Q: What does rev-vdW-DF2 give for the surface reaction CH₂(ads) + O(ads) → CH(ads) + OH(ads) on Ru(101̄1) (remark: this method missed its lab check)?
A: The activation energy relative to the separately adsorbed reactants is 1.05 eV.

Q: What does r2SCAN+rVV10//rev-vdW-DF2 give for the surface reaction MoO₂Br₂(ads) + B(ads) → MoO₂Br(ads) + BBr(ads) on Mo(111) (remark: the same calculation in rev-vdW-DF2 missed its lab check; only an estimate, as no saddle converged; a reactant or product has no intact minimum)?
A: The activation energy relative to the separately adsorbed reactants is 1.06 eV.

Task: estimate the optB88-vdW//rev-vdW-DF2 result for the surface reaction CH₂CH(ads) + O(ads) → CH₂C(ads) + OH(ads) on Rh(111) (remark: the same calculation in rev-vdW-DF2 missed its lab check).
Answer: activation energy relative to the separately adsorbed reactants 1.16 eV

Q: What does RPBE//rev-vdW-DF2 give for the reaction Ir(Cp)* + O* → Ir* + cyclo[CH(O)CHCHCHCH]* on Ir(211) (remark: the saddle is only one stage's, and another may be higher; a much lower path may exist; DFT didn't follow the whole path)?
A: The activation energy relative to the separately adsorbed reactants is 2.47 eV.